First-principles data

At the rev-vdW-DF2//r2SCAN+rVV10 level, the reaction Ru(tmm)(CO)3 → Ru(tmm)(CO)2* + CO* (Ru(tmm)(CO)3 = tricarbonyl(trimethylenemethane)ruthenium) at a full inhibitor layer of p-toluidine (bound by toluidine → C7H8N* + ½ H2; 5.6 per nm²), less one molecule per cell, on clean TiN(100) (cell footprint 1.78 nm²) (remark: not checked against measurements; from a constrained structure, not a true saddle; its electronic state is in doubt) shows an Ea from the adsorbed state of 5.10 eV.

According to optB88-vdW//r2SCAN+rVV10, the reaction RuCpEt(CO)2 → Ru(C5H5)(CO)2* + Et* (RuCpEt(CO)2 = dicarbonyl(cyclopentadienyl)(ethyl)ruthenium) on OH-terminated wz-CoO(0001), 5.7 bridge-bonded OH per nm², a model for cobalt's native oxide (cell footprint 1.40 nm²) (remark: r2SCAN+rVV10 missed its lab check on barriers; a lower path may exist; the saddle may be that of another motion; this method nearly closes the oxide's gap) has an Ea from the adsorbed state of 1.40 eV and a TS energy relative to separated reactants of 0.60 eV.

According to HSE06-D3(BJ)//r2SCAN+rVV10, the reaction Mo(CO)6 → Mo(CO)5* + CO on OCH3-terminated α-cristobalite SiO2(101) (4.9 OCH3/nm²) (cell footprint 1.63 nm²) (remark: r2SCAN+rVV10 missed its lab check on barriers; a lower, reacted state exists) has an Ea from the adsorbed state of 1.43 eV.

At the rev-vdW-DF2//r2SCAN+rVV10 level, the reaction C4H9S* → C4H8 + S* + H* at a full inhibitor layer of butanethiol (bound by BuSH → C4H9S* + H*; 0.8 per nm²) on bare a-HfO2 (cell footprint 1.19 nm²) (remark: r2SCAN+rVV10 missed its lab check on layers' densities and losses; one patch of a glass that a learned potential made) shows an Ea of 2.31 eV, a ΔE_rxn to the adsorbed products of 0.76 eV, a ΔE_rxn (separated products) of 1.25 eV and a ΔE_des (gaseous product) of 0.49 eV.

At the optB88-vdW//r2SCAN+rVV10 level, the reaction Ru(acac)(CO)2* + H2 → RuH(CO)2* + Hacac on β-Si3N4(0001) with 6.0 OH and 6.0 NH per nm², carrying the product of O-H* + Ru(acac)2(CO)2 → O-Ru(acac)(CO)2* + Hacac (cell footprint 1.50 nm²) (remark: not checked against measurements; the precursor's own reaction is doubtful; the slab has a lower form) shows an Ea from the adsorbed state of 0.80 eV, a TS energy relative to separated reactants of 0.47 eV, an E(adsorbed products) − E(separated reactants) of -0.50 eV, an overall energy change of reaction from isolated reactants to isolated products of 0.95 eV and a ΔE_des (gaseous product) of 1.45 eV.

According to r2SCAN+rVV10, the reaction Mo(C6H6)* + H2 → MoH(C6H6)* + H* (with that H on an atom that held the fragment) on amorphous WO3 with 4.1 OH per nm² (a model of tungsten's native oxide), carrying the product of Mo(C6H6)2 → Mo(C6H6)* + C6H6 (cell footprint 1.46 nm²) (remark: not checked against measurements; a higher saddle may lie on the way; a lower path may exist; a spin crossing wasn't calculated; its electronic state is in doubt; one patch of a glass that a learned potential made; the precursor's own reaction is doubtful) has an Ea from the adsorbed state of 1.10 eV and a TS energy relative to separated reactants of 1.00 eV.

According to rev-vdW-DF2//r2SCAN+rVV10, the reaction O-H* + MoOCl4 → O-MoOCl3* + HCl on Si0.5Ge0.5(100) whose mixed Si-Ge dimers bear OH on Si and H on Ge, on alternating sides of the row (cell footprint 1.22 nm²) (remark: r2SCAN+rVV10 missed its lab check on barriers; an electron probably moves on adsorption; one random arrangement of the alloy) has an Ea from the adsorbed state of 0.72 eV.

According to rev-vdW-DF2//r2SCAN+rVV10, the reaction C5H9O2* → C5H9O* + O* at a full inhibitor layer of pivalic acid (bound by tBuCOOH → C5H9O2* + ½ H2; 3.4 per nm²) on bare Cu(111) surface (cell footprint 1.48 nm²) (remark: r2SCAN+rVV10 missed its lab check on layers' densities and losses) has an Ea of 1.81 eV.

At the rev-vdW-DF2//r2SCAN+rVV10 level, the reaction C5H14NSi* → CH2* + C4H12NSi* at a full inhibitor layer of (dimethylamino)trimethylsilane (bound by SiMe3(NMe2) → SiC5H14N* + ½ H2; 1.8 per nm²) on bare Pt(111) surface (cell footprint 1.67 nm²) (remark: r2SCAN+rVV10 missed its lab check on layers' densities and losses) shows an Ea of 0.70 eV.

According to r2SCAN+rVV10, the reaction MoCl5 → MoCl4* + Cl* at a full inhibitor layer of pyridine (bound by pyridine → C5H4N* + ½ H2; 5.2 per nm²) on bare cubic TaN(100), distorted (1.54 nm² cell) (remark: not checked against measurements; from a constrained structure, not a true saddle; its electronic state is in doubt; the adsorbed precursor is ionized, so this holds only at about one per cell; the ideal slab's distortion is peculiar to this cell; the reference layer relaxed to a lower form) has an Ea from the adsorbed state of 1.23 eV.

According to rev-vdW-DF2//r2SCAN+rVV10, the reaction Mo(C6H6)2 → Mo(C6H6)* + C6H6 on amorphous MoO3 with 4.1 × 10¹⁴ OH/cm² (model of Mo native oxide) (cell footprint 1.46 nm²) (remark: r2SCAN+rVV10 missed its lab check on barriers; a higher saddle may lie on the way; a lower path may exist; from a constrained structure, not a true saddle; its electronic state is in doubt; one patch of a glass that a learned potential made; other bonds change too; the path was followed in a higher electronic state) has an Ea from the adsorbed state of 1.03 eV.

According to RPBE//r2SCAN+rVV10, the reaction C6H5S* + H2 → PhSH + H* at a full inhibitor layer of benzenethiol (bound by PhSH → C6H5S* + ½ H2; 2.0 per nm²) on bare W(110) (1.48 nm² cell) (remark: r2SCAN+rVV10 missed its lab check on layers' densities and losses; a lower path may exist; the products lie above the transition state) has an Ea from the adsorbed state of 1.04 eV, a TS energy relative to separated reactants of 1.08 eV and a highest barrier measured from an on-path minimum of 1.82 eV.

At the rev-vdW-DF2//r2SCAN+rVV10 level, the reaction C5H9O2* + H2O → tBuCOOH + OH* at a full inhibitor layer of pivalic acid (bound by tBuCOOH → C5H9O2* + ½ H2; 3.8 per nm²) on bare Ru(0001) (1.57 nm² cell) (remark: r2SCAN+rVV10 missed its lab check on layers' densities and losses) shows an Ea from the adsorbed state of 0.80 eV, a TS energy relative to separated reactants of -0.10 eV, an E(adsorbed products) − E(separated reactants) of -0.12 eV, an overall energy change of reaction from isolated reactants to isolated products of 0.81 eV, an E(separated products) − E(separated reactants), with the surface annealed of 0.57 eV and a ΔE_des (gaseous product) of 0.93 eV.

At the HSE06-D3(BJ)//r2SCAN+rVV10 level, the reaction C6H15Si* + H2 → C6H16Si + H* at a full inhibitor layer of butyl(dimethylamino)dimethylsilane (bound by SiMe2(nBu)(NMe2) + H* → SiC6H15* + C2H7N; 2.7 per nm²) on amorphous Al2O3 with 7.2 OH per nm² (1.11 nm² cell) (remark: r2SCAN+rVV10 missed its lab check on layers' densities and losses; one patch of a glass that a learned potential made; the slab has a lower form) shows an Ea from the adsorbed state of 2.31 eV, a TS energy relative to separated reactants of 2.23 eV, an E(adsorbed products) − E(separated reactants) of 0.93 eV, an overall energy change of reaction from isolated reactants to isolated products of 1.66 eV and a ΔE_des (gaseous product) of 0.74 eV.

According to rev-vdW-DF2//r2SCAN+rVV10, the reaction Hf(NMe2)4 → Hf(NMe2)3* + NMe2* (Hf(NMe2)4 = tetrakis(dimethylamido)hafnium) at a full inhibitor layer of (dimethylamino)trimethylsilane (bound by SiMe3(NMe2) → SiC3H9* + C2H6N*; 1.3 per nm²), less one molecule per cell, on clean C54-TiSi2(001) surface (cell footprint 1.57 nm²) (remark: not checked against measurements; the slab has a lower form) has an Ea from the adsorbed state of 0.46 eV.

At the ωB97M-V//r2SCAN+rVV10 level, the reaction Ru(EtCp)* + H2 → RuH* + EtCpH on amorphous Ta2O5 at 4.7 OH·nm⁻² bearing the O-Ru(EtCp)* species left when Ru(EtCp)(dmpd) reacts with O-H* and loses its dmpd ligand as Hdmpd (cell footprint 1.27 nm²) (remark: not checked against measurements; a bond of the adsorbed molecule is much longer than in the gas; from a constrained structure, not a true saddle; one patch of a glass that a learned potential made; the precursor's own reaction is doubtful; the slab has a lower form) shows an Ea from the adsorbed state of 0.90 eV.

At the r2SCAN+rVV10 level, the reaction MoCl5 → MoCl4* + Cl* at a full inhibitor layer of aniline (bound by aniline → C6H6N* + H*; 3.6 per nm²) on clean CoSi2(111) whose top three atomic planes are Si, Co and Si, in that order (cell footprint 1.10 nm²) (remark: not checked against measurements; an unconfirmed saddle; the adsorbed precursor is ionized, so this holds only at about one per cell) shows an Ea from the adsorbed state of 0.30 eV.